complex of added hydrogen and a trivalent carbon center (back-bonded to three Si) near the interface in structural model 4 of SiO2-covered polar-face 4H-SiC, 0.9 Å inside 4H-SiC from interface 2, SiO2/4H-SiC on the (000-1) C face by DFT-r2SCAN (remark: one site in one model; a lower structure may be missing; the same calculation in HSE06 missed its lab check) -> passivation reaction energy referenced to H2 molecules, with the Fermi level at midgap of 4H-SiC (negative = exothermic) -1.99 eV
H added to a Ga vacancy near the interface of amorphous HfO2 on amorphous InGaZnO4, within non-crystalline InGaZnO4, 1.0 Å from interface no. 1 by DFT-HSE06 (remark: one site in one model; includes a wider rearrangement of the stack; an unsure charge correction; a broken-symmetry spin state; not checked against measurements) -> ΔE of the passivation reaction with H2 molecules as reference, EF = midgap of a-InGaZnO4 (ΔE < 0 exothermic) -2.51 eV